Crystal	Space group	Case	Functional	Result	measured
Cd$_4$LaY	F$\bar{4}$3m	using the Mg$_4$LaY cell parameters	HSEsol	density of states within about 0.2 eV of the Fermi level 0.639 states/eV per atom	-
lead monotelluride (PbTe)	P6$_3$/mmc	+1.6% strain applied along the [11$\bar{2}$0] axis	MS2	computed band gap 0.00 eV	unstrained PbTe (rock-salt, Fm-3m): band gap 0.3 eV